Computed values

formula; case; method; remark; zirconium 3d5/2 ionisation energy referred to the adsorbate-free surface's vacuum level after calibration against a single measured line [eV]
hydroxylated m-ZrO2(-111) slab with 4.5 bridge-bonded OH per nm² of surface; "surface Zr atom (bonded to 6 O, and to N of the adsorbate; 1.5 Å below the adsorbate-free surface's top heavy atom) beside the adsorbed product of the step O-Zr(C5H5)(NMe2)2* + H2O → O-Zr(C5H5)(NMe2)(OH)* + HNMe2 (earlier: ZrCp(NMe2)3 binds at O-H and loses NMe2 as HNMe2), adsorption density 0.75 nm⁻²"; PBEsol ΔSCF on r2SCAN+rVV10 geometries; "its lab check passed, but had no case like this; its calibration, in a metal, may not carry over; the product may have lower forms; less sure for a transition metal in a compound"; 185.74